First-principles data

PET-OMat-S (machine-learned potential) gives orthorhombic FeMnCaC2 (Fdd2) a G_Hill of 78.92 GPa, a Young's modulus (Voigt–Reuss–Hill average) of 207.4 GPa, a maximum zone-centre phonon frequency ω_max of the modelled cell of 737.8 cm⁻¹, a mixing energy relative to CaFe2C2 and CaMn2C2 in the Fddd structure of -1.101 meV per atom, a VRH Poisson's ratio of 0.314 and a longitudinal wave velocity of the polycrystalline aggregate of 7.568 km/s. r²SCAN predicts that tetragonal RuOsTa6 (P4/mmm) has a unit cell dimension a of 3.207 angstrom, a cell length c of 6.575 angstrom, a density of 16.91 g/cm³, a mean nearest-neighbor separation of 2.787 angstrom, an avg. distance from Ru to its 8 NNs of 2.773 angstrom and an avg. distance from Os to its 8 NNs of 2.773 angstrom. HSE06+D3(BJ) predicts that monoclinic Sn3HfS5Se3 (Pm) has a theoretical width of the largest electronic gap close to E_F of 1.025 eV and a theoretical HOMO-LUMO energy gap ΔE_HL of 1.025 eV. GGA-PBEsol gives tetragonal AuBa2Te2F2 (P-4m2) a density of states within about 0.4 eV of the Fermi energy of 0.416 states/eV per atom. vdW-DF3-opt1 predicts that trigonal Zn7AuPt2 (P3m1) (remark: doubtful: it includes the strain energy of another functional's geometry) has a heat of formation of -0.25 eV per atom. r²SCAN+SOC gives a neutral V_Se center (site 4 of 8) in a sheet of SnTaZr2Se8 (periodic cell with 36 atoms) a density of states within about 0.4 eV of the Fermi energy of 0.201 states/eV per atom. PET-OMAD-S (machine-learned potential) gives the (10-10) surface of Cd2ZnSe3 (P31m) (12.6 Å film) a surface energy σ of 0.29 J m-2. GGA-PBEsol predicts that a neutral V_Zr center in rhombohedral TaZr3Hf3N8 (R-3m) (periodic cell with 30 atoms) has a density of states within about 0.4 eV of the Fermi energy of 0.202 states/eV per atom.